- LaVMo2 (P2/m): GGA-PBEsol mean distance between the lanthanum site and the 14 closest atoms 3.350 Å